{"compound": "Mg2Si2As3P", "space_group": "C2", "method": "hybrid DFT (HSE06)", "theoretical band gap [eV]": 1.80}
{"compound": "Ga7OsTa8F48", "space_group": "P1", "method": "hybrid DFT (HSE06)", "theoretical band gap [eV]": 2.85}
{"compound": "HfSe2Cl2", "space_group": "C2/m", "method": "HSE06+D3", "theoretical band gap [eV]": 1.43}
{"compound": "Ga3PSe3", "space_group": "Pmn2_1", "method": "hybrid DFT (HSE06)", "theoretical band gap [eV]": 1.65}
{"compound": "GaInBr3", "space_group": "P2_1/c", "method": "hybrid DFT (HSE06)", "theoretical band gap [eV]": 3.61}
{"compound": "half-Heusler CoNbSb", "space_group": "F-43m", "method": "hybrid DFT (HSE06)", "theoretical band gap [eV]": 0.00}
{"compound": "MgBi8Ca8K7Cl48", "space_group": "P1", "method": "HSEsol", "theoretical band gap [eV]": 1.81}
{"compound": "BeMgSi2P4", "space_group": "I-4", "method": "an optimally tuned hybrid", "theoretical band gap [eV]": 2.13}